Calculated properties

DFT (PBEsol) predicts that a neutral Se vacancy (VSe) in orthorhombic BaAl₂S₂Se₂ (No. 66) (42-atom cell, μi = μi(pure element)) has a formation energy of 3.22 eV.

HSE06 hybrid DFT gives IrNi3B2 (C2/m) (remark: doubtful: it includes the strain energy of another functional's geometry) an enthalpy of formation of -0.18 eV per atom.

r2SCAN meta-GGA predicts that a neutral Pd interstitial in PdAu2Sn2 (C2/c) (30-atom cell, from the pure elements) has a formation energy of 0.14 eV.

r2SCAN meta-GGA gives Mn incorporated on the Ti sublattice (MnTi) in cubic TiCo (No. 221) (1/16 substitution) a density of states within about 0.4 eV of the Fermi energy of 0.580 states/eV per atom, a spin polarization ratio near the Fermi energy of 62.12 %, a total spin magnetic moment of the cell of 17.22 μ_B and a maximum local spin moment of 3.553 μ_B.

DFT (PBEsol) gives tetragonal BaCoRhGe₂(100) (No. 119) (8.1 Å thin film) a work function of 3.55 eV.

AM05 predicts that monoclinic Zr₂Ti₄MoN₇ (No. 12) (remark: doubtful: it includes the strain energy of another functional's geometry) has an enthalpy of formation of -1.79 eV per atom.

PET-MAD-S 1.6 (machine-learned potential) predicts that the (010) surface of Ga3Al2P4Sb (Cm) (5.9 Å film) has a surface energy γ of 0.85 J/m^2.

HSE06 hybrid DFT gives monoclinic CaHOAt (No. 12) a calculated largest energy gap near the Fermi level of 3.586 eV and a calculated gap between the highest occupied and lowest unoccupied levels of 3.586 eV.

DFT (PBEsol) predicts that a (100) film of FePt8 (about 8 Å thick ({110} on the underlying cubic axes)) has a work function of 5.38 eV.

r2SCAN+D3(BJ)+SOC gives the (001) surface of Y4Ga2N (I4/mmm) (7.4 Å film) a density of states within about 0.2 eV of the Fermi energy of 0.523 states/eV per atom.

SevenNet-l3i5 (machine-learned potential) gives monoclinic MgSiPAs (No. 9) a lowest zone-centre optic mode frequency (negative when imaginary) of 84.20 cm⁻¹.

HSE06 hybrid DFT gives Ga incorporated on the Zn sublattice (GaZn) in triclinic BaZnP₂O₇ (No. 2) (1/4 substitution) a unit-cell parameter a of 5.400 Å, a unit-cell edge length b of 7.482 Å, a c of 7.613 Å, an average bond length at the dopant site (5 nearest neighbors) of 2.157 Å and a relative change in volume per atom of 1.142 %.